First-principles data

compound & symmetry & method & volume per atom [Å^3/atom] \\
\hline
triclinic Sn7MoMg8Sb15Te & P1 & r²SCAN+rVV10 & 34 \\
K2MgSi & P63/mmc & r2SCAN meta-GGA & 32 \\
ZrV(BO3)2 & R-3 & r2SCAN meta-GGA & 10 \\
tetragonal Ru2SrSb2 & I4/mmm & r2SCAN meta-GGA & 23 \\
CuZn32Se32 & R3m & r2SCAN meta-GGA & 23 \\
orthorhombic HfAgCsSe2S & Pnma & r²SCAN+rVV10 & 27 \\
orthorhombic NbCaO3 & Pnma & DFT (PBEsol) & 12 \\
tetragonal AlMnW8 & P4/m & r2SCAN meta-GGA & 16 \\
trigonal ZnCo12Sc8Si3 & P-3m1 & r2SCAN meta-GGA & 14 \\
monoclinic Al32AsP31 & Pm & r2SCAN meta-GGA & 21 \\
monoclinic Cu2BaO4 & C2/m & r²SCAN+rVV10 & 15 \\
hexagonal RuMgSi & P-62m & r2SCAN meta-GGA & 14 \\